Relaxed structures from a DFT study of gaseous ScH(OiPr)2; name: hydridodiisopropoxoscandium

They can include metastable forms and fragments. An ion may have rearranged or come apart. Learned potentials proposed many of the starting structures.

The neutral form of ScH(OiPr)2 (6 C, 15 H, 2 O and 1 Sc atoms, singlet), relaxed in ωB97X-D3(BJ):
24
pbc="F F F"
Sc 1.76 1.06 -0.33
H 3.466 1.654 -0.778
C -1.814 0.218 -1.516
C -0.724 0.819 -2.4
C -0.411 -0.058 -3.609
O 0.448 1.024 -1.647
H -2.008 0.866 -0.647
H -1.498 -0.771 -1.145
H -2.756 0.094 -2.074
H -1.068 1.806 -2.764
H -1.302 -0.19 -4.243
H 0.387 0.395 -4.216
H -0.072 -1.054 -3.278
C 1.383 -1.46 2.814
C 0.86 -0.045 2.579
C -0.662 -0.003 2.476
O 1.435 0.483 1.408
H 1.074 -2.121 1.987
H 2.482 -1.459 2.866
H 0.989 -1.876 3.755
H 1.176 0.591 3.428
H -1.135 -0.373 3.4
H -1.003 -0.629 1.635
H -1.009 1.028 2.301

The cation of ScH(OiPr)2 (6 C, 15 H, 2 O and 1 Sc atoms, charge +1, doublet), relaxed in ωB97X-D3(BJ):
24
pbc="F F F"
Sc -0.284 -1.378 -1.996
H 2.09 0.133 -2.502
C 3.261 0.242 -0.191
C 1.801 0.467 -0.529
C 1.387 1.921 -0.635
O 1.498 -0.215 -1.82
H 3.503 -0.83 -0.152
H 3.48 0.68 0.795
H 3.919 0.735 -0.926
H 1.152 -0.062 0.185
H 1.531 2.416 0.338
H 0.327 2.014 -0.913
H 2.001 2.457 -1.377
C -1.578 0.1 1.457
C -2.366 -0.562 0.334
C -3.111 -1.809 0.787
O -1.473 -0.907 -0.728
H -2.252 0.406 2.271
H -0.838 -0.602 1.874
H -1.058 1.001 1.095
H -3.085 0.164 -0.083
H -3.658 -2.264 -0.052
H -2.407 -2.551 1.198
H -3.841 -1.556 1.571

The anion of ScH(OiPr)2 (6 C, 15 H, 2 O and 1 Sc atoms, charge -1, doublet), relaxed in ωB97X-D3(BJ):
24
pbc="F F F"
Sc 1.988 0.729 -0.469
H 3.085 2.3 -0.517
C -1.768 0.167 -1.504
C -0.68 0.8 -2.379
C -0.518 0.036 -3.698
O 0.524 0.857 -1.7
H -1.878 0.736 -0.567
H -1.481 -0.865 -1.24
H -2.745 0.142 -2.019
H -1.012 1.833 -2.63
H -1.459 0.02 -4.278
H 0.267 0.507 -4.31
H -0.208 -1.002 -3.493
C 1.385 -1.458 3.006
C 0.903 -0.087 2.518
C -0.622 -0.061 2.361
O 1.525 0.253 1.331
H 1.12 -2.232 2.267
H 2.481 -1.454 3.111
H 0.935 -1.725 3.979
H 1.171 0.659 3.301
H -1.135 -0.29 3.311
H -0.932 -0.801 1.603
H -0.947 0.933 2.015

The neutral form of Sc(OiPr)2 (6 C, 14 H, 2 O and 1 Sc atoms, doublet), relaxed in ωB97X-D3(BJ):
23
pbc="F F F"
Sc -1.733 1.566 -0.385
C -1.705 -2.063 0.971
C -1.789 -0.786 1.802
C -0.529 -0.558 2.633
O -2.011 0.32 0.959
H -0.848 -2.008 0.279
H -1.577 -2.949 1.614
H -2.622 -2.195 0.375
H -2.654 -0.867 2.488
H -0.613 0.374 3.212
H 0.35 -0.478 1.973
H -0.361 -1.39 3.336
C 2.075 2.13 -1.597
C 0.977 1.177 -2.063
C 1.283 -0.274 -1.698
O -0.256 1.562 -1.505
H 3.042 1.879 -2.064
H 1.819 3.167 -1.861
H 2.19 2.069 -0.503
H 0.89 1.252 -3.164
H 0.47 -0.935 -2.037
H 2.223 -0.614 -2.162
H 1.378 -0.377 -0.604

The cation of Sc(OiPr)2 (6 C, 14 H, 2 O and 1 Sc atoms, charge +1, singlet), relaxed in ωB97X-D3(BJ):
23
pbc="F F F"
Sc -1.746 1.583 -0.374
C -1.705 -2.044 0.91
C -1.75 -0.786 1.763
C -0.481 -0.556 2.57
O -1.968 0.351 0.906
H -0.849 -2.01 0.217
H -1.592 -2.932 1.55
H -2.633 -2.161 0.33
H -2.621 -0.823 2.439
H -0.547 0.375 3.154
H 0.395 -0.501 1.904
H -0.324 -1.387 3.273
C 2.029 2.133 -1.541
C 0.968 1.148 -2.006
C 1.28 -0.296 -1.643
O -0.296 1.518 -1.422
H 2.992 1.906 -2.023
H 1.752 3.165 -1.803
H 2.169 2.065 -0.449
H 0.831 1.238 -3.097
H 0.479 -0.971 -1.983
H 2.218 -0.614 -2.122
H 1.399 -0.402 -0.553

The anion of Sc(OiPr)2 (6 C, 14 H, 2 O and 1 Sc atoms, charge -1, singlet), relaxed in ωB97X-D3(BJ):
23
pbc="F F F"
Sc -1.731 1.629 -0.339
C -1.723 -2.069 0.982
C -1.792 -0.787 1.818
C -0.532 -0.612 2.672
O -1.985 0.318 1.001
H -0.859 -2.024 0.299
H -1.624 -2.965 1.621
H -2.634 -2.167 0.37
H -2.659 -0.879 2.509
H -0.6 0.319 3.256
H 0.354 -0.539 2.02
H -0.391 -1.46 3.366
C 2.087 2.153 -1.716
C 0.959 1.182 -2.074
C 1.299 -0.25 -1.648
O -0.235 1.593 -1.499
H 3.035 1.872 -2.21
H 1.815 3.175 -2.022
H 2.244 2.158 -0.624
H 0.847 1.187 -3.181
H 0.474 -0.928 -1.919
H 2.226 -0.61 -2.129
H 1.428 -0.294 -0.554

The neutral form of ScH(OiPr) (3 C, 8 H, 1 O and 1 Sc atoms, doublet), relaxed in ωB97X-D3(BJ):
13
pbc="F F F"
Sc -0.738 -2.828 0.356
H -1.315 -3.34 -1.313
C 1.25 0.346 -0.615
C 0.292 0.214 0.566
C -0.935 1.109 0.418
O -0.112 -1.13 0.707
H 1.616 1.38 -0.713
H 2.118 -0.319 -0.483
H 0.738 0.066 -1.55
H 0.829 0.5 1.491
H -1.487 0.847 -0.5
H -0.644 2.171 0.358
H -1.611 0.982 1.278

The cation of ScH(OiPr) (3 C, 8 H, 1 O and 1 Sc atoms, charge +1, singlet), relaxed in ωB97X-D3(BJ):
13
pbc="F F F"
Sc 0.27 -2.045 2.105
H -0.089 -3.314 0.944
C 1.194 0.434 -0.742
C 0.085 0.57 0.286
C -1.313 0.542 -0.305
O 0.204 -0.528 1.236
H 1.156 1.284 -1.439
H 2.185 0.435 -0.263
H 1.073 -0.493 -1.324
H 0.23 1.482 0.888
H -1.474 -0.384 -0.879
H -1.441 1.395 -0.988
H -2.08 0.621 0.48

The anion of ScH(OiPr) (3 C, 8 H, 1 O and 1 Sc atoms, charge -1, singlet), relaxed in ωB97X-D3(BJ):
13
pbc="F F F"
Sc 1.484 -2.335 1.267
H 1.195 -3.914 0.244
C -0.918 -0.131 -0.986
C 0.319 0.339 -0.215
C -0.021 1.49 0.737
O 0.887 -0.715 0.483
H -1.679 -0.504 -0.279
H -0.649 -0.96 -1.661
H -1.36 0.686 -1.585
H 1.053 0.723 -0.958
H -0.762 1.153 1.481
H -0.433 2.359 0.192
H 0.883 1.808 1.281
